Calculated properties

crystal & space group & case & method & remark & result \\
\hline
initially bare monoclinic ZrO2(-111), after replacing 1.5 O per nm² by S & - & 1.33 nm² cell & r2SCAN+rVV10 & - & broken backbonds per supercell 0.0 \\
Ru (elemental ruthenium) & P6$_3$/mmc & Be at a substitutional site & PBEsol + defect scattering theory & - & orientationally averaged specific residual resistivity (dilute limit) 6.85 μΩ cm per at.% \\
monoclinic hafnium(IV) oxide & P2$_1$/c & O vacancy adjacent to an Al substitutional on Hf, -1 charge state, on the oxygen site with 4 hafnium neighbors between 2.14 and 2.25 Å & r²SCAN & the vacancy's electrons may be shared out unevenly & net Bader charge of one oxygen atom located 3.0 Å from the center of the defect, for the higher-valued of 2 kinds of site there -1.30 e; Bader partial charge q on one oxygen atom lying 3.1 Å from the defect center -1.30 e; Bader partial charge q on one oxygen atom lying 3.3 Å from the defect center -1.31 e; Bader partial charge q on one hafnium atom lying 3.3 Å from the defect center 2.64 e; average Bader charge of 2 O atoms 3.4 Å from the defect center -1.37 e; Bader partial charge q on one oxygen atom lying 4.2 Å from the defect center -1.30 e \\
low-cristobalite SiO$_2$(101) (NH$_2$ coverage: 4.9 nm⁻²) & - & band of the wag of NH2 bonded to Si (mixed with the Si-N stretch of NH2 bonded to Si; 2 modes per cell) at the reacting site after the step N-H* + HfCl4 → N-HfCl3* + HCl, simulation cell of 1.6 nm² & HSE06-D3(BJ) & such values missed their lab check in r2SCAN+rVV10; one of several forms of this termination; the product may have lower forms; less sure, as it couples to atoms that were held & intensity-weighted harmonic frequency ΣI_iω_i/ΣI_i 613 cm⁻¹ \\
a (111) superlattice of perovskite SrTiO3 and SrHfO3 & - & 1 and 3 cation planes in turn, stress-free, space group P21/c & r2SCAN+rVV10 & not checked against measurements & O contribution to the valence band maximum 0.95; Ti contribution to the conduction band minimum 0.75; Hf contribution to the conduction band minimum 0.15; O contribution to the conduction band minimum 0.06 \\
amorphous In-Ga-Zn oxide (In:Ga:Zn = 1:1:2) & - & 90 O atoms, defect-free, quenched sample 1 & r²SCAN & not checked against measurements; a learned potential made the glass & site-averaged O 1s binding energy shift ΔE$_B$ neglecting final-state effects for the 3 atoms with a first coordination shell of 4 Zn, relative to the overall O average 0.08 eV \\
pristine RuAl(110) & - & surface Ru atom (bonded to 6 Al and 4 Ru, and to O of the adsorbate; 0.1 Å above the adsorbate-free surface's top heavy atom; one of 2 alike) beside reacted N2O (split into N2 (on Ru) and O (on Al and Ru)), adsorbate coverage of 1.00 per nm² & r2SCAN+rVV10 & other products may be lower & smallest bonded Ru–Al distance 2.55 Å; longest Ru–Al bond 2.76 Å; d$_{min}$(Ru–Ru) 2.92 Å; length of the longest ruthenium–ruthenium bond 3.02 Å; bond length between surface Ru and adsorbate O 2.02 Å \\
NbAu$_2$ & P6/mmm & r2SCAN-relaxed structure & GGA-PBEsol & the lattice has imaginary phonons at 295 K in one or more functionals & Sharvin conductance per unit area through the (0001) plane 0.626 ×10¹⁵ S/m²; Sharvin conductance per unit area through the (10-10) plane 0.266 ×10¹⁵ S/m²; Sharvin conductance per unit area through the (11-20) plane 0.271 ×10¹⁵ S/m²; Sharvin conductance per unit area through the (10-11) plane 0.567 ×10¹⁵ S/m² \\
HfCp(NMe2)3 adsorbed on Si(111), with one H on each top Si atom & - & intact molecule, surface coverage 0.87 nm^-2 & r2SCAN+rVV10 & not checked against measurements & adsorption energy, negative when adsorption is favourable -0.56 eV \\
amorphous In-Ga-Zn oxide (In:Ga:Zn = 2:3:1) & - & In atom (bonded to 5 O; to 6 O without the defect; 2.50 Å from the defect) at an O vacancy holding one H (charge +1; as H on metal; the missing O was bonded to 2 In, 1 Ga and 1 Zn; nearest metals Ga at 1.8 Å, In at 2.1 Å, Zn at 2.5 Å, In at 2.5 Å and In at 3.6 Å) & LAK on r2SCAN geometries & such values missed their lab check, which had only other elements; a learned potential made the glass & ¹¹⁵In quadrupolar coupling constant C_Q -288 MHz \\
polar orthorhombic (Pca21) HfO2 with Y on 6.25% of the cation sites, Ti on 3.12% of the cation sites and compensating vacancies on 1.56% of the O sites & - & stress-free, one quasi-random Hf29Y2TiO63 cell, uniform polarization reversal with the polar and spacer layers swapping roles & r²SCAN & the same calculation in r2SCAN+rVV10 missed its lab check; another path to the same state is lower; real films switch at far lower fields & intrinsic coercive field from the maximum slope of the switching path, forward 14.9 MV/cm; intrinsic coercive field for backward switching, from the steepest slope of the energy path 11.7 MV/cm \\
amorphous Al2O3 with 7.2 OH per nm² & - & reaction O-H* + Mo(NtBu)2(NMe2)2 → O-Mo(NtBu)2(NMe2)* + HNMe2 (Mo(NtBu)2(NMe2)2 = bis(tert-butylimido)bis(dimethylamido)molybdenum) at a full inhibitor layer of bis(dimethylamino)dimethylsilane (bound by SiMe2(NMe2)2 + H* → SiC4H12N* + C2H7N; 1.8 per nm²), 1.11 nm² cell & ωB97M-V//r2SCAN+rVV10 & not checked against measurements; one patch of a glass that a learned potential made; the separated products may be too high; the slab has a lower form & overall energy change of reaction from isolated reactants to isolated products 0.06 eV \\
isolated neutral O–Bi diatomic system & - & energies in the center-of-mass system, classical scattering by the repulsive branch of the lowest state identified & scalar-relativistic CCSD(T) & not checked against measurements & transport cross-section σ$_{tr}$ at E = 100 eV 3.43 Å²; transport cross-section σ$_{tr}$ at E = 300 eV 2.07 Å²; transport cross-section σ$_{tr}$ at E = 1000 eV 1.05 Å² \\
β-Si3N4(0001) with 6.0 NH2 and 6.0 NH per nm² & - & band of the antisymmetric N-H stretch of weakly hydrogen-bonded NH2 bonded to Si (2 modes per cell) at the reacting site before the step N-H* + SiH3(NiPr2) → N-SiH3* + HNiPr2, 1.5 nm² cell & GGA-PBEsol & - & d$_{avg}$ of the bonds involved in the stretching mode 1.023 Å \\
H$_2$S adsorbed on TiN(111) with a full monolayer of NH at the next N lattice sites & - & intact molecule, surface coverage 1.08 nm^-2 & r2SCAN+rVV10 & not checked against measurements; an idealized termination & adsorption energy, negative when adsorption is favourable -0.26 eV \\
reaction MoO2(acac)2(g) + 3 H2O(g) → Mo(s) + 1/2 C2H4(g) + 9 HCHO(g) & - & acac: acetylacetonate & CCSD(T) with measured sublimation enthalpies & - & ΔH$_{rxn}$(298 K) 10.05 eV \\